gillespite (FeBaSi4O10) / r2SCAN+U / crystal density 3.35 g/cm^3 / signed distance to the hull of all other phases (positive above) -1 meV per atom; vs experiment: density 3.402 g/cm³ (gillespite)
Nb2EuNaO6 (Fm-3m, No. 225) / r2SCAN meta-GGA / crystal density 5.97 g/cm^3 / signed distance to the hull of all other phases (positive above) 9 meV per atom / E_coh per atom 6.24 eV per atom / total DOS at the Fermi energy 0.23 per eV per atom
Al2Mn3Sc2B3 (C2/m, No. 12) / r2SCAN meta-GGA / crystal density 4.26 g/cm^3 / signed distance to the hull of all other phases (positive above) 202 meV per atom / E_coh per atom 4.72 eV per atom / total DOS at the Fermi energy 0.41 per eV per atom
SnSe5 (C2/m, No. 12) / r2SCAN+rVV10 / crystal density 5.61 g/cm^3 / signed distance to the hull of all other phases (positive above) 102 meV per atom / E_coh per atom 2.95 eV per atom
VSi(BO3)2 (R-3) / r2SCAN+U / crystal density 3.86 g/cm^3 / signed distance to the hull of all other phases (positive above) 50 meV per atom
Pd9Co3Ti3Sc (P-3m1, No. 164) / r2SCAN meta-GGA / crystal density 9.56 g/cm^3 / signed distance to the hull of all other phases (positive above) 63 meV per atom / E_coh per atom 4.87 eV per atom / total DOS at the Fermi energy 0.30 per eV per atom
WMn2CoO6 (R3, No. 146) / r2SCAN+U / crystal density 6.61 g/cm^3 / signed distance to the hull of all other phases (positive above) 26 meV per atom
Ba3O4 (C2/m, No. 12) / r2SCAN meta-GGA / crystal density 5.84 g/cm^3 / E_coh per atom 4.95 eV per atom